DFT results

We ran r2SCAN on Ru-site Cu at the commensurate RuAl(110)/TaN(0001) heterointerface, with TaN in the WC structure type and Ta-terminated (substituting on the most compressed Ru site, one solute atom per 1.51 nm², matched at 6:10 surface cells, rotated by 24.7°, TaN strained by 1.6% and -0.5%) (remark: not checked against measurements; an idealized interface, with no sites tried inside the TaN) and found that its segregation energy from a substitutional site in bulk RuAl (negative if bound) is 0.44 eV.

We ran r²SCAN + Landauer transport on N at the Σ19 (116)[1-10] symmetric tilt grain boundary in bcc W (interstitial, 1.62 solute atoms per nm²) (remark: this method missed its lab check on pure metals' clean boundaries; may not be converged) and found that its specific resistance added to the clean boundary's is -0.15 fΩ m², its specific resistance is 1.15 fΩ m², its mean electron reflection probability is 50.3 % and its Landauer conductance per area is 0.4365 ×10¹⁵ S/m².

When N vacancy near the amorphous Al₂O₃/amorphous Si₃N₄ interface (a-Si₃N₄ side, 3.1 Å from interface 2, site with 3 Si nearest neighbors) is calculated with HSE06 (remark: one site in one model), the net spin moment (charge state +3) is 0.00 μB and the shortest distance across the vacancy, Si-Si (charge state +3) is 3.05 Å.

When TaCl₅* → TaCl₄* + Cl* on the Si-terminated TaSi₂(101̄2) surface with 6.5 CH₃/nm² preadsorbed (A = 1.53 nm²) is calculated with harmonic transition-state theory on optB88-vdW//rev-vdW-DF2 (remark: the same calculation in rev-vdW-DF2 missed its lab check on clean surfaces' barriers; the surface itself rearranges; the layer rearranges into a higher form than its reference, and a lower one may exist; getting through the layer probably has a higher barrier; no saddle, and the path may rise further; may be too fast, as any rise to the separated fragments isn't counted), the log10 of the forward rate constant in s⁻¹ (200 °C) is 0.6, the log10 of the forward rate constant in s⁻¹ (300 °C) is 2.2, the log10 of the forward rate constant in s⁻¹ (400 °C) is 3.4 and the log10 of the reaction probability per collision from the gas (300 °C, if the layer doesn't block it) is -7.5.